First-principles data

LDA gives zinc-blende CdS (F-43m) a directionally averaged hole effective mass (harmonic mean) of 0.246 mₑ, a Voigt–Reuss–Hill shear modulus of 18.12 GPa, a modulus of elasticity (Hill average) of 50.01 GPa, a c11 of 82.64 GPa and a c12 of 62.89 GPa. Experiment gives CdS (P63mc) a Young's modulus of 42 GPa. Experiment gives CdS (hexagonal, P63mc) a shear modulus of 15 GPa (293 K, polycrystal average from single-crystal data). Experiment gives CdS (wurtzite, P63mc) a hole mass of 0.8 m_e.
r2SCAN predicts that Sc4InSeS2 (P2/m) has a density of 4.532 g cm⁻³, an average nearest-neighbor distance of 2.658 angstrom, a lattice constant a of 6.701 angstrom, a unit cell dimension b of 3.705 angstrom, a lattice parameter c of 6.799 angstrom and a ∠(a, c) of the conventional cell of 108.1 °.
PBEsol gives SiW2AlC2 (P6_3/mmc) a volume per atom of 11.3 Å3/atom.
PET-OMat-S (machine-learned potential) predicts that La2Rh4FeSb3 (P-4m2) (on the lattice of La2Rh4FeAs3) has a c44 of 61.18 GPa, a ν_VRH of 0.385, a polycrystalline longitudinal elastic wave velocity vl of 5.215 km/s, a shear sound speed (polycrystalline) of 2.257 km/s and a Debye temperature from elastic wave velocities of 287.2 K.
LDA predicts that V4Mo3Ru2 (P-3m1) (remark: doubtful: it includes the strain energy of another functional's geometry) has an enthalpy of formation of -0.17 eV/atom.
PET-OMat-S (machine-learned potential) predicts that SrSnCuSe3 (P2_1/m) has a compression modulus of 31 GPa.
HSE06 gives Ti2V3Rh (R-3m) a c33 of 331.6 GPa, a c44 of 97.59 GPa, a ν_VRH of 0.316, a polycrystalline longitudinal elastic wave velocity vl of 6.796 km/s, a shear sound speed (polycrystalline) of 3.525 km/s and a Debye temperature from elastic wave velocities of 481.0 K.
PBEsol predicts that FeCo6Pt7 (C2/m) has a d_min(Co–first shell) of 2.620 angstrom and a maximum first-shell Co–neighbour separation r_max of 2.676 angstrom.
r²SCAN+D3(BJ) gives C16H12N8Se2 (P-1) (at 3 GPa) (remark: doubtful) an electron effective mass of 4.00 mₑ.
HSE06 predicts that Zr2Ni4GaSb (P-3m1) (-1% uniaxial strain along [1-100]) has a calculated band gap of 0.00 eV.
PBEsol gives ScIr2Al (Fm-3m) a compression modulus of 214 GPa.
HSE06 predicts that ZnMn2TiO6 (R3) (+0.75% biaxial strain in the (0001) plane) has an out-of-plane strain normal to (0001) of -0.609 %.
MGGAC predicts that Nb2Co7 (C2/m) has an average DOS within approximately ±0.2 eV of the Fermi level of 0.999 states/eV per atom, a spin polarization near the Fermi level of -44.91 % and a largest local spin magnetic moment μ_spin of 1.717 μB.
rigid-ion Morse (force field) gives CaSc2O4 (Pnma) (+3% uniaxial strain along [010]) a strain-induced change in total energy of 8.857 meV/atom and a uniaxial normal stress (compression negative) of 7.884 GPa.
r²SCAN+rVV10 predicts that bismuthinite (Bi2S3) (Pnma) (+1.5% biaxial strain in the (100) plane) has a directionally averaged hole effective mass (harmonic mean) of 1.641 mₑ.
PBEsol gives Co2NiPt2 (R3m) a volume per atom of 12.6 Å3/atom.
PBEsol predicts that Hf3Zr2TaN6 (P3m1) has an average DOS within approximately ±0.4 eV of the Fermi level of 0.278 states/eV per atom, a Voigt–Reuss–Hill shear modulus of 172.9 GPa, a modulus of elasticity (Hill average) of 431.6 GPa, a c11 of 547.5 GPa, a c12 of 153.0 GPa and a c13 of 151.3 GPa.
SevenNet-l3i5 (machine-learned potential) gives Lu6AsS4 (Cmcm) a lowest zone-centre optic mode frequency (negative when imaginary) of -39.28 cm^-1.
r2SCAN gives TaNbNi3 (P4mm) a lattice constant a of 3.152 angstrom, a lattice parameter c of 13.60 angstrom, a density of 11.06 g cm⁻³ and an average nearest-neighbor distance of 2.580 angstrom.
r²SCAN+rVV10 gives ZrTi2SeS5 (Cm) a volume per atom of 21.1 Å3/atom.
PET-OMat-S (machine-learned potential) gives SrMnAgP (P4/nmm) a volume per atom of 20.8 Å3/atom.
PBEsol gives H8Fe3P2O12 (P21/c) an enthalpy of formation of -1.41 eV/atom.
r2SCAN gives grattarolaite (Fe3PO7) (R3m) (remark: not the ground state) a density of 3.999 g cm⁻³, an average nearest-neighbor distance of 1.737 angstrom, a lattice constant a of 8.042 angstrom, a lattice parameter c of 6.905 angstrom and a mean bond length between the Fe site and its 5 nearest neighbours of 1.977 angstrom. When Fe3PO7 (R3m) is measured, the density is 4.06 g/cm³ (single crystal, 298 K, X-ray diffraction) and a = 7.994, c = 6.855 Å (grattarolaite).
HSEsol predicts that Ti2Ni4SnGa (P4/mmm) (remark: doubtful: the k-mesh, or the interpolation on it, may be too coarse) has an average DOS within approximately ±0.2 eV of the Fermi level of 0.564 states/eV per atom.